Calculated properties

Calculations on the oxidation of the Si–Si bond in the silicon cluster model SiF₃-SiH(SiH₃)₂ by HO₂⁻ in aqueous solution (3 further explicit waters, etchant at 1 mol/L, a second alternative to the lowest path found, multistep oxidation) with LC-ωPBE-D3(BJ)/SMD//B3LYP-D4 (remark: this method missed its lab check; rough, as a constrained structure stands in for a saddle) yield a Gibbs energy barrier at 25 °C (largest rise from the reactants or any minimum reached first) of 76.6 kJ/mol. Calculations on Si(OH)₂F–OSi(OH)₃ + H2O (aqueous Si–O cleavage assisted by HF, SiO₂ cluster model) (explicit solvation by 3 further H2O, 1 mol dm⁻³ etchant, by an associative mechanism) with ωB97M-V/C-PCM//B3LYP-D4 (remark: this method missed its lab check) yield a Gibbs energy barrier at 25 °C (largest rise from the reactants or any minimum reached first) of 73.3 kJ/mol and a log10 of the Eyring rate per bond in s⁻¹ (25 °C, 1 mol/L of etchant) of -0.1. Calculations on the aqueous oxidation of the Si-Si bond of SiH2-SiH2 in the ring SiH2(SiH2)5 (a cluster model of amorphous silicon) by H2O2 (3 additional explicit water molecules, 1 M etchant, stepwise oxidation, alternative to the lowest pathway found) with ωB97M-V/C-PCM//B3LYP-D4 (remark: this method missed its lab check) yield a Gibbs energy barrier at 25 °C (largest rise from the reactants or any minimum reached first) of 142.8 kJ/mol. With ωB97M-V/C-PCM//B3LYP-D4, we obtain for aqueous-phase scission of the silicon–oxygen bond in Si(OSiH₃)₂(OH)-OH (a molecular model for SiO₂) by the H₂PO₄⁻ ion (with 3 extra explicit water molecules and 1 M etchant, via an associative route other than the lowest route identified) (remark: this method missed its lab check) a Gibbs energy barrier at 25 °C (largest rise from the reactants or any minimum reached first) of 53.4 kJ/mol. With PBE0-D3(BJ)/SMD//B3LYP-D4, we obtain for aqueous-phase scission of the silicon–germanium bond in SiH₂(GeH₃)-GeH₃ (a molecular model for SiGe) by the HF₂⁻ ion (explicit solvation by 4 further H2O, 1 mol dm⁻³ etchant, by an associative mechanism) (remark: this method missed its lab check; ωB97M-V's barriers for Ge and SiGe are far above those from measured etch rates) a Gibbs energy barrier at 25 °C (largest rise from the reactants or any minimum reached first) of 91.1 kJ/mol and a log10 of the Eyring rate per bond in s⁻¹ (25 °C, 1 mol/L of etchant) of -3.2. With LC-ωPBE-D3(BJ)/SMD//B3LYP-D4, we obtain for the aqueous cleavage of the Si-N bond of Si(SiH3)3-NHSiH3 (a cluster model of silicon-rich nitride) by F⁻ (3 further explicit waters, etchant at 1 mol/L, associative path) (remark: this method missed its lab check; the vibrations don't confirm a saddle; ωB97M-V's Si-N barriers are far below those from measured etch rates) a Gibbs energy barrier at 25 °C (largest rise from the reactants or any minimum reached first) of 82.9 kJ/mol and a log10 of the Eyring rate per bond in s⁻¹ (25 °C, 1 mol/L of etchant) of -1.7. With ωB97M-V/C-PCM//B3LYP-D4, we obtain for the aqueous cleavage of the Si-O bond of Si(NH2)(OH)2-OSiH3 (a cluster model of silicon oxynitride) by two HF (3 further explicit waters, etchant at 1 mol/L, its parts already together, associative path) (remark: this method missed its lab check; probably overstates the barrier, as another protonated group would leave first) a Gibbs energy barrier at 25 °C (largest rise from the reactants or any minimum reached first) of 48.0 kJ/mol and a log10 of the Eyring rate per bond in s⁻¹ (25 °C, 1 mol/L of preassociated etchant) of 4.4. With LC-ωPBE-D3(BJ)/SMD//B3LYP-D4, we obtain for breaking of the silicon-oxygen (Si-O) bond of Si(CF₃)(OH)₂-OSiH₃, a cluster model of a low-k film or a silane monolayer, by H₃PO₄ in water (with 3 extra explicit water molecules and 1 M etchant, via an associative route other than the lowest route identified) (remark: this method missed its lab check) a Gibbs energy barrier at 25 °C (largest rise from the reactants or any minimum reached first) of 46.0 kJ/mol. With r2SCAN-D4/SMD//B3LYP-D4, we obtain for the aqueous cleavage of the Ge-O bond of Ge(OH)3-OSiH3 (a cluster model of SiGe's oxide) by F⁻ (no further explicit waters, etchant at 1 mol/L, associative path) (remark: this method missed its lab check; with so few waters the barrier may be far off) a Gibbs energy barrier at 25 °C (largest rise from the reactants or any minimum reached first) of 67.8 kJ/mol and a log10 of the Eyring rate per bond in s⁻¹ (25 °C, 1 mol/L of etchant) of 0.9. Calculations on Si–H bond cleavage by water, assisted by aqueous NH₃, in Si(SiH₃)(OH)₂-H (a cluster model of Si) (with 3 extra explicit water molecules and 1 M etchant, via an associative route other than the lowest route identified) with PBE0-D3(BJ)/SMD//B3LYP-D4 (remark: this method missed its lab check) yield a Gibbs energy barrier at 25 °C (largest rise from the reactants or any minimum reached first) of 61.1 kJ/mol. Calculations on the aqueous oxidation of the Si-P bond of SiH2(OH)-PH2 (a cluster model of phosphorus-doped silicon) by H2O2 with F⁻ (3 more explicit waters, c(etchant) = 1 mol/L, etchant preassembled, oxidation in multiple steps) with r2SCAN-D4/SMD//B3LYP-D4 (remark: this method missed its lab check) yield a Gibbs energy barrier at 25 °C (largest rise from the reactants or any minimum reached first) of 47.9 kJ/mol and a log10 of the Eyring rate per bond in s⁻¹ (25 °C, 1 mol/L of preassociated etchant) of 4.4. Calculations on the aqueous cleavage of the B-O bond of B(OH)F-OSi(OH)3 (a cluster model of borosilicate glass) by water (helped by NH3) (3 further explicit waters, etchant at 1 mol/L, associative path) with LC-ωPBE-D3(BJ)/SMD//B3LYP-D4 (remark: this method missed its lab check) yield a Gibbs energy barrier at 25 °C (largest rise from the reactants or any minimum reached first) of 59.2 kJ/mol and a log10 of the Eyring rate per bond in s⁻¹ (25 °C, 1 mol/L of etchant) of 2.4. With r2SCAN-D4/SMD//B3LYP-D4, we obtain for Ge-Ge bond cleavage by F⁻ in the germanium cluster model Ge(GeH₃)(OH)₂-GeH₃ in water (explicit solvation by 4 further H2O, 1 mol dm⁻³ etchant, by an associative mechanism) (remark: this method missed its lab check; ωB97M-V's barriers for Ge and SiGe are far above those from measured etch rates) a Gibbs energy barrier at 25 °C (largest rise from the reactants or any minimum reached first) of 97.4 kJ/mol and a log10 of the Eyring rate per bond in s⁻¹ (25 °C, 1 mol/L of etchant) of -4.3. With PBE0-D3(BJ)/SMD//B3LYP-D4, we obtain for the reaction of the silicon oxynitride model cluster Si(NH₂)(OH)₂-OSiH₃ with aqueous H₂F₃⁻ to break the Si–O bond (explicit solvation by 3 further H2O, 1 mol dm⁻³ etchant, by an associative mechanism) (remark: this method missed its lab check; probably overstates the barrier, as another protonated group would leave first) a Gibbs energy barrier at 25 °C (largest rise from the reactants or any minimum reached first) of 45.9 kJ/mol and a log10 of the Eyring rate per bond in s⁻¹ (25 °C, 1 mol/L of etchant) of 4.8. With PBE0-D3(BJ)/SMD//B3LYP-D4, we obtain for Si–C bond cleavage by aqueous F⁻ in the low-k organosilicate cluster model Si(OH)₃-CH₃ (explicit solvation by 2 further H2O, 1 mol dm⁻³ etchant, by an associative mechanism) (remark: this method missed its lab check) a Gibbs energy barrier at 25 °C (largest rise from the reactants or any minimum reached first) of 145.9 kJ/mol and a log10 of the Eyring rate per bond in s⁻¹ (25 °C, 1 mol/L of etchant) of -12.8. With r2SCAN-D4/SMD//B3LYP-D4, we obtain for Ti–N bond cleavage in Ti(OH)₃-NHTi(OH)₃ (a cluster model of an oxidized titanium nitride surface) by H₃PO₄ in aqueous solution (3 extra explicit H2O, [etchant] = 1 M, incoming ligand coordinates to the metal first) (remark: this method missed its lab check; rough, as its top isn't a saddle; the metal has fewer neighbors than in many solids, so may react far more easily than its film; the metal may hold too few waters; ωB97M-V's barriers on metals are below measured ones; forms with a further bridge, which can be much lower, were left out) a Gibbs energy barrier at 25 °C (largest rise from the reactants or any minimum reached first) of 48.0 kJ/mol and a log10 of the Eyring rate per bond in s⁻¹ (25 °C, 1 mol/L of etchant) of 4.4. Calculations on the water-only wet etch step on an oxidized Ti nitride surface (cluster TiF₃-NH₂, Ti-N bond hydrolyzed) (hydrolysis in pure H₂O, 3 explicit waters in addition to the reactants) with LC-ωPBE-D3(BJ)/SMD//B3LYP-D4 (remark: this method missed its lab check; the metal has fewer neighbors than in many solids, so may react far more easily than its film; the metal may hold too few waters; ωB97M-V's barriers on metals are below measured ones) yield a Gibbs energy barrier at 25 °C (largest rise from the reactants or any minimum reached first) of 49.7 kJ/mol and a log10 of the Eyring rate per bond in s⁻¹ (25 °C, in pure water) of 4.1. Calculations on the MoO₂(OH)-NHMoO₂OH + OH⁻ reaction in water (Mo–N cleavage, cluster model of an oxidized Mo nitride surface) (hydrolysis in 1 M etchant with 3 extra explicit solvent waters) with ωB97M-V/C-PCM//B3LYP-D4 (remark: this method missed its lab check; the metal has fewer neighbors than in many solids, so may react far more easily than its film; the metal may hold too few waters; ωB97M-V's barriers on metals are below measured ones; forms with a further bridge, which can be much lower, were left out) yield a Gibbs energy barrier at 25 °C (largest rise from the reactants or any minimum reached first) of 0.0 kJ/mol and a log10 of the Eyring rate per bond in s⁻¹ (25 °C, 1 mol/L of etchant) of 12.8. With ωB97M-V/SMD//B3LYP-D4, we obtain for aqueous HF-assisted peracetic acid oxidation of the Si-Si bond of SiH(OH)₂-SiH₃, a cluster model for silicon (3 more explicit waters, c(etchant) = 1 mol/L, etchant preassembled, oxidation in multiple steps) (remark: this method missed its lab check) a Gibbs energy barrier at 25 °C (largest rise from the reactants or any minimum reached first) of 69.9 kJ/mol and a log10 of the Eyring rate per bond in s⁻¹ (25 °C, 1 mol/L of preassociated etchant) of 0.5. Calculations on the wet-etch step in which aqueous H₂O₂ breaks the Al-O bond of the Al₂O₃ cluster model Al(OH)₂(H₂O)-OAl(OH)₂(H₂O) while keeping its own O-O bond (3 extra explicit H2O, [etchant] = 1 M, incoming ligand coordinates to the metal first) with DLPNO-CCSD(T)/CBS//B3LYP-D4 plus ωB97M-V/SMD solvation (remark: this method missed its lab check; the metal has fewer neighbors than in many solids, so may react far more easily than its film; the metal may hold too few waters; ωB97M-V's barriers on metals are below measured ones; forms with a further bridge, which can be much lower, were left out) yield a Gibbs energy barrier at 25 °C (largest rise from the reactants or any minimum reached first) of 56.1 kJ/mol and a log10 of the Eyring rate per bond in s⁻¹ (25 °C, 1 mol/L of etchant) of 3.0. With r2SCAN-D4/SMD//B3LYP-D4, we obtain for Zr silicate Zr-O scission by H₂O₂(aq) (cluster model Zr(OH)₃-OSi(OH)₃, no O-O scission) (3 extra explicit H2O, [etchant] = 1 M, incoming ligand coordinates to the metal first) (remark: this method missed its lab check; the metal has fewer neighbors than in many solids, so may react far more easily than its film; the metal may hold too few waters; ωB97M-V's barriers on metals are below measured ones; forms with a further bridge, which can be much lower, were left out) a Gibbs energy barrier at 25 °C (largest rise from the reactants or any minimum reached first) of 48.1 kJ/mol and a log10 of the Eyring rate per bond in s⁻¹ (25 °C, 1 mol/L of etchant) of 4.4. With r2SCAN-D4/SMD//B3LYP-D4, we obtain for the aqueous cleavage of the Si-C bond of SiF3-CH=CH2 (a cluster model of a low-k film, as made or after a plasma) by acid hydrolysis with H3O⁺ (explicit solvation by 3 further H2O, 1 mol dm⁻³ etchant, by an associative mechanism) (remark: this method missed its lab check; probably too high, as the hydronium must stay beside the bond) a Gibbs energy barrier at 25 °C (largest rise from the reactants or any minimum reached first) of 124.0 kJ/mol and a log10 of the Eyring rate per bond in s⁻¹ (25 °C, 1 mol/L of etchant) of -8.9. With PBE0-D3(BJ)/SMD//B3LYP-D4, we obtain for the ZrF₃-NH₂ + OH⁻ reaction in water (Zr–N cleavage, cluster model of an oxidized Zr nitride surface) (hydrolysis in 1 M etchant with 3 extra explicit solvent waters) (remark: this method missed its lab check; the metal has fewer neighbors than in many solids, so may react far more easily than its film; the metal may hold too few waters; ωB97M-V's barriers on metals are below measured ones) a Gibbs energy barrier at 25 °C (largest rise from the reactants or any minimum reached first) of 44.1 kJ/mol and a log10 of the Eyring rate per bond in s⁻¹ (25 °C, 1 mol/L of etchant) of 5.1. Calculations on OH⁻-mediated Si–N bond breaking in the SiF₃-N(SiH₃)₂ cluster model of silicon nitride in water (no extra explicit H2O, [etchant] = 1 M, associative mechanism) with PBE0-D3(BJ)/SMD//B3LYP-D4 (remark: this method missed its lab check; with so few waters the barrier may be far off; ωB97M-V's Si-N barriers are far below those from measured etch rates) yield a Gibbs energy barrier at 25 °C (largest rise from the reactants or any minimum reached first) of 91.6 kJ/mol and a log10 of the Eyring rate per bond in s⁻¹ (25 °C, 1 mol/L of etchant) of -3.2.